DFT results

MS-B86bl run on A7 P in #166, -3% biaxial strain in (0001), no Poisson relaxation finished: mean density of states in a window of roughly ±0.2 eV centred on EF = 0.199 states/eV per atom, average Fermi velocity = 7.399 10⁵ m/s
r2SCAN run on ZnSn2BeTe4 in #12, -3% biaxial strain in (001), no Poisson relaxation finished: mean density of states in a window of roughly ±0.2 eV centred on EF = 0.266 states/eV per atom
LDA run on EuMg5 in P6/mmm finished: mean density of states in a window of roughly ±0.2 eV centred on EF = 0.839 states/eV per atom, spin polarisation in the vicinity of the Fermi level = 28.40 %, maximum local spin moment = 6.796 μB
PBEsol run on Co2Ni3 in #65, same cell size and shape as Rh3Co2 finished: mean density of states in a window of roughly ±0.2 eV centred on EF = 1.446 states/eV per atom, spin polarisation in the vicinity of the Fermi level = -76.04 %, shear modulus (VRH average) = 37.36 GPa, VRH Young's modulus = 98.26 GPa, maximum local spin moment = 1.861 μB, ν (Hill average) = 0.315; vs lab value: Co0.4Ni0.6 (alloy, Fm-3m): Young's modulus = 199.07 GPa (film, electrodeposited)
PBEsol run on FeGe2 in I4/mcm, +3% uniaxial strain along [100], other dimensions held (remark: doubtful: the average over energy may be far from the value at the Fermi level itself, and can even change the other way) finished: mean density of states in a window of roughly ±0.2 eV centred on EF = 0.487 states/eV per atom
AM05 run on Pd2B in Pnnm, -2.4% uniaxial strain along [010], other dimensions held finished: mean density of states in a window of roughly ±0.2 eV centred on EF = 0.271 states/eV per atom
TPSS run on MoTi2Si2 in #127 finished: mean density of states in a window of roughly ±0.2 eV centred on EF = 0.414 states/eV per atom
vdW-DF2 run on Pb2MgZnSe4 in Pmmm finished: mean density of states in a window of roughly ±0.2 eV centred on EF = 0.304 states/eV per atom
PBEsol run on Fe2Pd2Ni3 in C2/m, +1.6% biaxial strain in the (001) plane, other dimensions held finished: mean density of states in a window of roughly ±0.2 eV centred on EF = 1.001 states/eV per atom, spin polarisation in the vicinity of the Fermi level = -71.83 %, maximum local spin moment = 2.871 μB, strain energy = 7.906 meV per atom, mean in-plane normal stress in the tension-positive convention = 6.531 GPa
PBEsol run on V2TiN in #129, same cell size and shape as ZrV2N finished: mean density of states in a window of roughly ±0.2 eV centred on EF = 0.849 states/eV per atom, shear modulus (VRH average) = 58.14 GPa, VRH Young's modulus = 152.5 GPa, c11 = 218.9 GPa, c12 = 69.50 GPa, c13 = 89.78 GPa
r2SCAN run on TiScN in #187, at 10 GPa (remark: doubtful: the average over energy may be far from the value at the Fermi level itself, and can even change the other way) finished: mean density of states in a window of roughly ±0.2 eV centred on EF = 0.360 states/eV per atom
MS-PBEl run on TaZrCoSi2 in C2/m, on the lattice of HfZrCoSi2 finished: mean density of states in a window of roughly ±0.2 eV centred on EF = 0.483 states/eV per atom
WC run on Sn4InCa in #71 finished: mean density of states in a window of roughly ±0.2 eV centred on EF = 0.472 states/eV per atom
HSE06 run on Ag2ScMg in #123 finished: mean density of states in a window of roughly ±0.2 eV centred on EF = 0.466 states/eV per atom, average Fermi velocity = 6.620 10⁵ m/s
HSE06 run on SrAuZnAs2 in I-4m2 finished: mean density of states in a window of roughly ±0.2 eV centred on EF = 0.277 states/eV per atom
r2SCAN run on Tl2PdIr2FeTi2 in #115 finished: mean density of states in a window of roughly ±0.2 eV centred on EF = 0.420 states/eV per atom, shear modulus (VRH average) = 71.06 GPa, VRH Young's modulus = 189.5 GPa, c11 = 248.3 GPa, c12 = 149.9 GPa, c13 = 162.8 GPa
HSE06 run on Mo5AlTi in #42, at 6 GPa finished: mean density of states in a window of roughly ±0.2 eV centred on EF = 0.522 states/eV per atom
r2SCAN run on Lu4FeCd3 in P4/mmm finished: mean density of states in a window of roughly ±0.2 eV centred on EF = 0.506 states/eV per atom, shear modulus (VRH average) = 36.00 GPa, VRH Young's modulus = 92.87 GPa, c11 = 122.4 GPa, c12 = 37.24 GPa, c13 = 63.86 GPa
r2SCAN+rVV10 run on InSnSb in P63mc finished: mean density of states in a window of roughly ±0.2 eV centred on EF = 0.381 states/eV per atom
LDA run on PtIrBa2O6 in #225 finished: mean density of states in a window of roughly ±0.2 eV centred on EF = 1.137 states/eV per atom
TPSS run on SnSc5Te4 in #87 finished: mean density of states in a window of roughly ±0.2 eV centred on EF = 0.609 states/eV per atom
PBEsol+SOC run on CuMnS2 in P63/mmc, on the lattice of CuCoS2 finished: mean density of states in a window of roughly ±0.2 eV centred on EF = 0.334 states/eV per atom, maximum local spin moment = 1.960 μB, maximum absolute local orbital moment = 0.009 μB
r2SCAN run on Au3V in #194 (remark: not the ground state) finished: mean density of states in a window of roughly ±0.2 eV centred on EF = 0.808 states/eV per atom, spin polarisation in the vicinity of the Fermi level = 43.39 %, shear modulus (VRH average) = 28.13 GPa, VRH Young's modulus = 79.08 GPa, c11 = 171.1 GPa, c12 = 135.7 GPa
v2-sregTM run on PdNi2Zn in P4/mmm finished: mean density of states in a window of roughly ±0.2 eV centred on EF = 0.724 states/eV per atom, average Fermi velocity = 3.642 10⁵ m/s, spin polarisation in the vicinity of the Fermi level = -55.65 %, maximum local spin moment = 0.573 μB
LDA run on Ni2Pt5Co2Fe in #10 finished: mean density of states in a window of roughly ±0.2 eV centred on EF = 1.143 states/eV per atom, spin polarisation in the vicinity of the Fermi level = -52.33 %, maximum local spin moment = 2.871 μB
r2SCAN run on Ni6RhMn in #69 finished: mean density of states in a window of roughly ±0.2 eV centred on EF = 0.786 states/eV per atom, spin polarisation in the vicinity of the Fermi level = -54.31 %, maximum local spin moment = 3.646 μB
HSE06 run on LaMg2Y in #225 finished: mean density of states in a window of roughly ±0.2 eV centred on EF = 0.777 states/eV per atom, average Fermi velocity = 4.351 10⁵ m/s
vdW-DF run on Cu7Ag in #187, at 6 GPa finished: mean density of states in a window of roughly ±0.2 eV centred on EF = 0.289 states/eV per atom
LDA run on ordered Ti2In0.5Ga0.5 in #12 (remark: doubtful: the average over energy may be far from the value at the Fermi level itself, and can even change the other way) finished: mean density of states in a window of roughly ±0.2 eV centred on EF = 0.929 states/eV per atom
HSE06 run on AuNiZr2 in #26 finished: mean density of states in a window of roughly ±0.2 eV centred on EF = 0.721 states/eV per atom
rev-vdW-DF2 run on WTiZr2Si4 in #6, +0.75% (001) biaxial strain finished: mean density of states in a window of roughly ±0.2 eV centred on EF = 0.545 states/eV per atom
LDA (VWN) run on MgMnNb6 in #200 (remark: doubtful) finished: mean density of states in a window of roughly ±0.2 eV centred on EF = 0.766 states/eV per atom